## the reaction Co(EtCp)2* → Co(EtCp)* + (EtCp)* on Si-terminated CoSi2(111) precovered with 16.1 Si per nm², 1.49 nm² cell
optB88-vdW//rev-vdW-DF2 results
remark: the same calculation in rev-vdW-DF2 missed its lab check on clean surfaces' barriers; DFT didn't follow the whole path
activation barrier from the adsorbed reactant: 1.75 eV
energy of the transition state relative to the gas-phase reactant: -0.10 eV

## a-SiO₂ surface at a coverage of 4.1 OH/nm², band of the bend of CH bonded to two C and Hf (mixed with the C-C stretch of CH bonded to two C and Hf; the 3rd highest in wavenumber of 6 such; 2 modes per cell) at the reacting site after the step O-H* + (O)2Hf(C5H5)(NMe2)* → (O)3Hf(C5H5)* + HNMe2 (earlier: HfCp(NMe2)3 binds at O-H and loses NMe2 as HNMe2, then the grafted group loses NMe2 as HNMe2 to another O-H), A_cell = 1.5 nm²
r2SCAN+rVV10 results
remark: not checked against measurements; one small patch, and a learned potential made the glass; the product may have lower forms
infrared intensity (per cell, field normal to the surface): 1.2 km/mol

## the reaction (CH3)2NNH2* → CH3N(CH2)NH2* + H* on Mo(110) precovered with 1.7 C6H6 per nm², 1.75 nm² cell
harmonic transition-state theory on rev-vdW-DF2 results
remark: this method missed its lab check on clean surfaces' barriers; may be too fast, as any rise to the separated fragments isn't counted
log10 of the forward rate constant in s⁻¹ (200 °C): 10.2
log10 of the forward rate constant in s⁻¹ (300 °C): 10.6
log10 of the forward rate constant in s⁻¹ (400 °C): 10.9

## one excess Au atom in hydrogenated a-SiCN at 39 at.% H, mean over the most stable site of each cell
r2SCAN+rVV10 on r2SCAN geometries results
remark: not checked against measurements; the glass is a bond-switching model
transition level above valence band (+1/-1): 1.46 eV